Computed values

Q: What does rev-vdW-DF2 give for an ordered monolayer of the phosphonic acid C6H2F5O3P (R-PO(OH)2 → RPO3H* + ½ H2, R = pentafluorophenyl) on Au(111) (clean surface) (surface density 3.92 molecules per nm², 2 in each cell) (remark: without the herringbone reconstruction)?
A: The mean number of adsorbate–substrate bonds is 2 per molecule and the average O–Au bond length (molecule–surface) is 2.31 Å.

Task: estimate the hybrid DFT (HSE06) result for a Cr dopant on a La site in hexagonal lanthana (M_tot = 4 μ_B at q = -1, M_tot = 5 μ_B at q = -2, metastable state at q = -1) (remark: one charge is never the lowest (negative U); the spin is unsure; the host also self-traps holes; such barriers missed their lab check, and real ones can be far lower).
Answer: classical hole-capture energy barrier from the crossing of the configuration-coordinate curves, initial charge -2 1.90 eV and Marcus barrier for hole capture in charge state -2 1.79 eV

Q: What does LAK on r2SCAN geometries give for Zr_Sn-doped Zn2SnO4 (P4122) at 6.25% Sn-site occupancy, 7.7×10²⁰ cm⁻³ (periodically repeated neutral dopants, lattice constants fixed at the undoped r2SCAN values, no SOC) (remark: not checked against measurements)?
A: The impurity scattering potential for electrons (rms matrix element times cell volume) at q = 0.63 Å⁻¹ and 1.11 eV from the conduction band edge is 55 eV Å³.

Q: What does DFT-PBEsol give for the band of the rock of CH3 bonded to N (mixed with the antisymmetric deformation of CH3 bonded to N; the highest in wavenumber of 3 such; 3 modes per cell) at the reacting site after the step Mg-O-H* + Hf(NMe2)4 → Mg-O-Hf(NMe2)3* + HNMe2 (earlier: MgCp2 binds at O-H and loses Cp as CpH, then H2O replaces the grafted group's Cp with OH, releasing CpH) on OH-terminated α-cristobalite SiO2(101) with 4.9 single Si-OH groups per nm² (cell covering 1.6 square nanometres) (remark: such values missed their lab check in r2SCAN+rVV10; the product may have lower forms)?
A: The intensity-weighted harmonic frequency ΣI_iω_i/ΣI_i is 1229 1/cm.